First-principles data

With PET-OMat-S (machine-learned potential), we obtain for gallium replacing germanium in SnGeSiN4 in Imma, no. 74 (substituted fraction x = 1/4) a substitution energy E_sub of 0.86 eV.

Calculations on lithium replacing zinc in K4ZnAsP in R3m, no. 160 (substituted fraction x = 1/4) with SevenNet-l3i5 (machine-learned potential) yield a substitution energy E_sub of 0.96 eV.

Calculations on silicon replacing aluminum (next to 6 Ni) in PtNi2CuAl6 in P3m1, no. 156 (substituted fraction x = 1/18) with DFT-LDA (remark: doubtful: it includes the strain energy of another functional's geometry) yield a substitution energy E_sub of 0.30 eV.

With PBE+D3(BJ), we obtain for lead replacing mercury (8-fold site) in Li4MgHg2Ge in R3m, no. 160 (substituted fraction x = 1/8) (remark: doubtful: it includes the strain energy of another functional's geometry) a substitution energy E_sub of 0.44 eV.

With DFT (PBE), we obtain for C substituting for N (next to 3 Ge) in Ge3Si3N8 in P-6 (1 in 16) (remark: doubtful: it includes the strain energy of another functional's geometry) a substitution energy E_sub of 2.39 eV.

Calculations on tungsten replacing scandium in CsCl-type ScAl (substituted fraction x = 1/16) with PET-OMat-S (machine-learned potential) yield a substitution energy E_sub of 1.95 eV.

With WC, we obtain for lead replacing titanium in HfTiN in Cmmm, no. 65 (substituted fraction x = 1/8) (remark: doubtful: it includes the strain energy of another functional's geometry) a substitution energy E_sub of 4.77 eV.

Calculations on indium replacing cadmium (site 1 of 3) in ordered Cd0.5Zn0.5S0.5Se0.5 in P3m1, no. 156 (substituted fraction x = 1/9) with DFT (PBEsol) yield a substitution energy E_sub of 1.02 eV.

With PET-OMat-S (machine-learned potential), we obtain for zinc replacing aluminum (next to 3 As and 1 P) in ordered AlP0.5As0.5 in R3m, no. 160 (substituted fraction x = 1/16) a substitution energy E_sub of 1.05 eV.

With PET-OMat-S (machine-learned potential), we obtain for bismuth replacing germanium in β-Ge3N4 in P63/m, no. 176 (substituted fraction x = 1/12) a substitution energy E_sub of 4.43 eV.

With r2SCAN meta-GGA, we obtain for Pb substituting for Al in Ga3AlN4 in P-43m (1 in 4) a substitution energy E_sub of 6.47 eV.

Calculations on zirconium replacing yttrium in LaYO3 in P3m1, no. 156 (substituted fraction x = 1/6) with SevenNet-0 (machine-learned potential) yield a substitution energy E_sub of 1.36 eV.

With DFT (PBEsol), we obtain for phosphorus replacing carbon in Nb2C in P-3m1, no. 164 (-1% biaxial strain in the (0001) plane, 1/9 doping) a substitution energy E_sub of 1.37 eV.

With DFT (PBE), we obtain for chlorine replacing sulfur (site 2 of 6) in TaMo3S6Se2 in Pm, no. 6 (substituted fraction x = 1/12) (remark: doubtful: it includes the strain energy of another functional's geometry) a substitution energy E_sub of -0.44 eV.

Calculations on cadmium replacing lithium in LiZn3SbO6 in R-3c, no. 167 (substituted fraction x = 1/4) with PET-OMat-S (machine-learned potential) yield a substitution energy E_sub of 3.32 eV.

With DFT (PBEsol), we obtain for bismuth replacing molybdenum (site 1 of 2) in MoN in P63/mmc, no. 194 (substituted fraction x = 1/16) (remark: doubtful: it includes the strain energy of another functional's geometry) a substitution energy E_sub of 6.64 eV.

Calculations on carbon replacing nitrogen in delta′-Ti2N (substituted fraction x = 1/10) with PET-MAD-S 1.6 (machine-learned potential) yield a substitution energy E_sub of 2.03 eV.

Calculations on antimony replacing germanium (site 1 of 12) in Ge3C in Cm, no. 8 (substituted fraction x = 1/36) with DFT (PBEsol) (remark: doubtful: it relaxed to a cell whose proportions differ from the given one's by over 8%) yield a substitution energy E_sub of 0.69 eV.

With r2SCAN meta-GGA, we obtain for N substituting for C in LiC6 in Cmmm (1 in 24) (remark: doubtful: it includes the strain energy of another functional's geometry) a substitution energy E_sub of 1.44 eV.

With DFT-LDA, we obtain for Ga substituting for Si in FeSi-type RuSi in P213 (1 in 16) (remark: doubtful: it includes the strain energy of another functional's geometry) a substitution energy E_sub of 0.79 eV.

Calculations on lanthanum replacing strontium in ordered SrHf0.5Zr0.5O3 in I4/m, no. 87 (substituted fraction x = 1/6) with PET-OMat-S+D3(BJ) (machine-learned potential) yield a substitution energy E_sub of -0.08 eV.

With PBE+D3(BJ), we obtain for Te substituting for Se (site 2 of 3) in SnSSe in P3m1 (1 in 12) a substitution energy E_sub of 0.63 eV.

With revTPSS, we obtain for germanium replacing arsenic in marcasite-type OsAs2 (substituted fraction x = 1/16) (remark: doubtful: it includes the strain energy of another functional's geometry) a substitution energy E_sub of 0.82 eV.

Calculations on S substituting for N (site 4 of 6) in In2GaAl3N6 in P3m1 (1 in 18) with r2SCAN+D3(BJ)-ATM (remark: doubtful: it includes the strain energy of another functional's geometry) yield a substitution energy E_sub of 1.97 eV.